Computed values

rhombohedral La2N [R-3m, #166], spin polarisation off | DFT (r2SCAN) | D_calc 6.05 g/cc | atomization energy per atom 5.20 eV/atom | DOS at the Fermi level 1.068 per eV per atom
triclinic TaCd8Hg3Se12 [P1, #1] | r2SCAN+rVV10 | D_calc 6.32 g/cc | E_compound − E_competing phases 149 meV atom⁻¹ | atomization energy per atom 2.73 eV/atom | DOS at the Fermi level 0.09 per eV per atom
pyrochlore cadmium pyrotantalate | DFT (r2SCAN) | D_calc 8.27 g/cc | E_compound − E_competing phases -24 meV atom⁻¹ | atomization energy per atom 5.95 eV/atom
monoclinic BeZr2As [P21/m, #11] | DFT (r2SCAN) | D_calc 6.50 g/cc | E_compound − E_competing phases -29 meV atom⁻¹ | atomization energy per atom 5.40 eV/atom | DOS at the Fermi level 0.46 per eV per atom
triclinic W4Ba11O23 [P1, #1] | DFT (r2SCAN) | D_calc 6.64 g/cc | E_compound − E_competing phases 5 meV atom⁻¹ | atomization energy per atom 6.08 eV/atom
triclinic NiSr2TeO6 [P-1, #2] | DFT (r2SCAN) | D_calc 6.15 g/cc | E_compound − E_competing phases -24 meV atom⁻¹ | atomization energy per atom 4.89 eV/atom; vs observed: NiSr2TeO6 (monoclinic distorted perovskite, C2/m): density = 6.15 g/cm³ (X-ray density, X-ray diffraction)
orthorhombic SnTi3O8 [Cmmm, #65] | DFT (r2SCAN) | D_calc 4.99 g/cc | E_compound − E_competing phases 35 meV atom⁻¹ | atomization energy per atom 6.26 eV/atom
monoclinic TaLaBa2O6 [C2/m, #12] | DFT (r2SCAN) | D_calc 7.08 g/cc | E_compound − E_competing phases -31 meV atom⁻¹ | atomization energy per atom 6.68 eV/atom
TlNi3S3 [R-3] | DFT (r2SCAN) | D_calc 6.04 g/cc | E_compound − E_competing phases 57 meV atom⁻¹ | atomization energy per atom 3.95 eV/atom | DOS at the Fermi level 0.62 per eV per atom
monoclinic iron(III) arsenate | r2SCAN+rVV10 | D_calc 4.37 g/cc | E_compound − E_competing phases 21 meV atom⁻¹ | atomization energy per atom 4.73 eV/atom; vs observed: density = 4.32 g/cm³ (monoclinic, single crystal, specific gravity)
trigonal Sc17Cu18YO36 [P-3m1, #164] | r2SCANh | D_calc 4.63 g/cc | E_compound − E_competing phases 5 meV atom⁻¹
tetragonal CuRh3Ti2 [P4/mmm, #123] | DFT (r2SCAN) | D_calc 9.25 g/cc | E_compound − E_competing phases 24 meV atom⁻¹ | atomization energy per atom 5.63 eV/atom | DOS at the Fermi level 0.40 per eV per atom
cubic AuReNb6 [Pm-3, #200] | DFT (r2SCAN) | D_calc 11.16 g/cc | E_compound − E_competing phases 7 meV atom⁻¹ | atomization energy per atom 6.37 eV/atom | DOS at the Fermi level 0.80 per eV per atom
Ta2VSe6 [C2/m] | r2SCAN+rVV10 | D_calc 7.14 g/cc | E_compound − E_competing phases -9 meV atom⁻¹ | atomization energy per atom 5.14 eV/atom | DOS at the Fermi level 0.21 per eV per atom
trigonal Bi2Se [P-3m1, #164] | r2SCAN+rVV10 | D_calc 8.67 g/cc | E_compound − E_competing phases 6 meV atom⁻¹ | atomization energy per atom 2.84 eV/atom | DOS at the Fermi level 0.05 per eV per atom
1T-TiTe2 [P-3m1] | r2SCAN+rVV10 | D_calc 6.14 g/cc | E_compound − E_competing phases -35 meV atom⁻¹ | atomization energy per atom 4.14 eV/atom | DOS at the Fermi level 0.42 per eV per atom; vs observed: density = 6.24 g/cm³, cohesive energy = 3.84 eV per atom (heats of formation)
Ga8As7N [F-43m] | hybrid DFT (HSE06) | D_calc 5.36 g/cc | E_compound − E_competing phases 141 meV atom⁻¹
ZrCuGe2 [P4/nmm] | DFT (r2SCAN) | D_calc 7.56 g/cc | E_compound − E_competing phases -16 meV atom⁻¹ | atomization energy per atom 4.84 eV/atom | DOS at the Fermi level 0.40 per eV per atom
hexagonal TlPdDy [P-62m, #189] | DFT (r2SCAN) | D_calc 11.95 g/cc | E_compound − E_competing phases -17 meV atom⁻¹ | DOS at the Fermi level 0.75 per eV per atom
cubic AgGe3Te4 [Pm-3m, #221] | r2SCAN+rVV10 | D_calc 6.76 g/cc | E_compound − E_competing phases 44 meV atom⁻¹ | atomization energy per atom 3.18 eV/atom | DOS at the Fermi level 0.30 per eV per atom
monoclinic antimonic oxide [C2/c, #15], spin polarisation off | DFT (r2SCAN) | D_calc 6.65 g/cc | atomization energy per atom 4.17 eV/atom; vs observed: Sb2O5 (C2/c): density = 6.7 g/cm³, cohesive energy = 4.2 eV per atom
Au3Pb2 [P-3m1] | r2SCAN+rVV10 | D_calc 14.08 g/cc | E_compound − E_competing phases 59 meV atom⁻¹ | atomization energy per atom 3.53 eV/atom | DOS at the Fermi level 0.37 per eV per atom
tetragonal Bi2SrK [P4/mmm, #123] | r2SCAN+rVV10 | D_calc 6.08 g/cc | E_compound − E_competing phases 28 meV atom⁻¹ | atomization energy per atom 2.70 eV/atom | DOS at the Fermi level 0.29 per eV per atom
hexagonal Au2Ba [P6/mmm, #191] | DFT (r2SCAN) | D_calc 10.36 g/cc | E_compound − E_competing phases -63 meV atom⁻¹ | atomization energy per atom 3.78 eV/atom | DOS at the Fermi level 0.29 per eV per atom
monoclinic In2BaP2 [P21/m, #11] | r2SCAN+rVV10 | D_calc 5.24 g/cc | E_compound − E_competing phases -15 meV atom⁻¹ | atomization energy per atom 3.69 eV/atom
hexagonal Tl3Pt [P6322, #182] | DFT (r2SCAN) | D_calc 11.85 g/cc | E_compound − E_competing phases 49 meV atom⁻¹ | atomization energy per atom 3.03 eV/atom | DOS at the Fermi level 0.47 per eV per atom
orthorhombic OsSn11O24 [Pmmm, #47] | DFT (r2SCAN) | D_calc 7.23 g/cc | E_compound − E_competing phases 10 meV atom⁻¹ | atomization energy per atom 4.91 eV/atom
cubic VTi7N8 [Fm-3m, #225] | DFT (r2SCAN) | D_calc 5.48 g/cc | E_compound − E_competing phases 5 meV atom⁻¹ | atomization energy per atom 6.60 eV/atom | DOS at the Fermi level 0.36 per eV per atom
orthorhombic GaFeU [Amm2, #38] | DFT (r2SCAN) | D_calc 11.66 g/cc | E_compound − E_competing phases 123 meV atom⁻¹ | atomization energy per atom 4.47 eV/atom | DOS at the Fermi level 1.06 per eV per atom
hexagonal zinc telluride [P63mc, #186] | r2SCAN+rVV10 | D_calc 5.70 g/cc | E_compound − E_competing phases -363 meV atom⁻¹ | atomization energy per atom 2.63 eV/atom; vs observed: ZnTe (F-43m): cohesive energy = 2.4 eV per atom; ZnTe (cubic, F-43m): density = 5.636 g/cm³ (single crystal, 298 K)
hexagonal Sc3CsTe4 [P63/mmc, #194] | r2SCAN+rVV10 | D_calc 5.40 g/cc | E_compound − E_competing phases 35 meV atom⁻¹ | atomization energy per atom 4.32 eV/atom | DOS at the Fermi level 0.52 per eV per atom
orthorhombic Co7Ti2 [Fmmm, #69] | DFT (r2SCAN) | D_calc 7.83 g/cc | E_compound − E_competing phases 36 meV atom⁻¹ | atomization energy per atom 4.87 eV/atom | DOS at the Fermi level 0.85 per eV per atom